{"formula": "LaYAl2O6", "sg": "Pmn21", "case": "interstitial Cu", "xc": "the study of a defect (r2SCAN, against HSE06's band edges)", "defect formation energy E_f (EF at midgap, most favorable chemical potentials) [eV]": 5.50, "formation energy of interstitial Cu at mid-gap, referenced to elemental Cu [eV]": 5.50}
{"formula": "ZnI₂", "sg": "No. 164", "case": "substitutional Te on the I site (TeI)", "xc": "the study of a defect (r2SCAN+rVV10, against HSE06's band edges)", "defect formation energy E_f (EF at midgap, most favorable chemical potentials) [eV]": 1.23}
{"formula": "Ca₂TiO₄", "sg": "No. 61", "case": "substitutional Mn on the Ti site (MnTi)", "xc": "the study of a defect (r2SCAN, against HSE06's band edges)", "defect formation energy E_f (EF at midgap, most favorable chemical potentials) [eV]": -0.29}
{"formula": "MgAl₂GeSb₄", "sg": "No. 121", "case": "H interstitial (Hᵢ)", "xc": "the study of a defect (r2SCAN+rVV10, against HSE06's band edges)", "defect formation energy E_f (EF at midgap, most favorable chemical potentials) [eV]": 1.72}
{"formula": "Zn4CrN4S", "sg": "I-4", "case": "Li on Zn's site", "xc": "the study of a defect (r2SCAN+rVV10, against HSE06's band edges)", "defect formation energy E_f (EF at midgap, most favorable chemical potentials) [eV]": 1.33}
{"formula": "LiCuAl₂Se₂S₂", "sg": "No. 5", "case": "substitutional As on the Se site (AsSe)", "xc": "the study of a defect (r2SCAN, against HSE06's band edges)", "defect formation energy E_f (EF at midgap, most favorable chemical potentials) [eV]": 1.06}
{"formula": "InAlN2", "sg": "Cm", "case": "Zr on Al's site", "xc": "the study of a defect (r2SCAN+rVV10, against HSE06's band edges)", "defect formation energy E_f (EF at midgap, most favorable chemical potentials) [eV]": -0.02}
{"formula": "BSb", "sg": "No. 216", "case": "H interstitial (Hᵢ)", "xc": "the study of a defect (r2SCAN+rVV10, against HSE06's band edges)", "defect formation energy E_f (EF at midgap, most favorable chemical potentials) [eV]": 2.46}
{"formula": "ZnAl₃GeN₅", "sg": "No. 8", "case": "Cu interstitial (Cuᵢ)", "xc": "the study of a defect (r2SCAN, against HSE06's band edges)", "defect formation energy E_f (EF at midgap, most favorable chemical potentials) [eV]": 4.09, "interstitial formation energy at mid-gap (elemental reference) [eV]": 3.71}
{"formula": "B4As3S4", "sg": "P312", "case": "interstitial H", "xc": "the study of a defect (r2SCAN+rVV10, against HSE06's band edges)", "defect formation energy E_f (EF at midgap, most favorable chemical potentials) [eV]": 1.88}
{"formula": "LuSeI", "sg": "No. 59", "case": "substitutional As on the Se site (AsSe)", "xc": "the study of a defect (r2SCAN+rVV10, against HSE06's band edges)", "defect formation energy E_f (EF at midgap, most favorable chemical potentials) [eV]": 1.14}
{"formula": "chalcopyrite MgSiP2", "sg": "I-42d", "case": "Si on P's site", "xc": "the study of a defect (r2SCAN, against HSE06's band edges)", "defect formation energy E_f (EF at midgap, most favorable chemical potentials) [eV]": 1.77}